Task: estimate the r2SCAN+rVV10 result for the band of the antisymmetric C-H stretch of CH3 bonded to N (the 3rd highest in wavenumber of 3 such; one mode per cell) at the reacting site before the step O-H* + (O)2Hf(NEtMe)2* → (O)3Hf(NEtMe)* + HNEtMe (earlier: Hf(NEtMe)4 binds at O-H and loses NEtMe as HNEtMe, then the grafted group loses NEtMe as HNEtMe to another O-H) on amorphous SiO2 surface with 4.1 OH groups per nm² (cell area 1.5 nm²) (remark: not checked against measurements; one small patch, and a learned potential made the glass).
Answer: surface-normal component of the infrared intensity per cell 1.9 km/mol